{"compound": "Cs2NiSb2", "space_group": "Cmcm", "method": "GGA-PBE", "largest on-site spin moment [μB]": 0.000}
{"compound": "Ge2VBiS5", "space_group": "P3m1", "method": "HSEsol", "largest on-site spin moment [μB]": 1.854}
{"compound": "CsMnCl3", "space_group": "R-3m", "system": "+3% uniaxial strain along [1-100], other dimensions held", "method": "GGA-PBE", "remark": "not the ground state", "largest on-site spin moment [μB]": 4.830}
{"compound": "Li2CoAlF7", "space_group": "Imma", "method": "r²SCAN", "largest on-site spin moment [μB]": 2.770}